Computed values

gold (Au) in Fm-3m, Co substituting for Au at the unstable stacking fault for 1/6[11-2] slip on (111) by DFT-r2SCAN -> m_Co at the fault-plane nearest site 2.06 μB, magnetic moment of the cobalt atom at a site remote from the fault plane 2.06 μB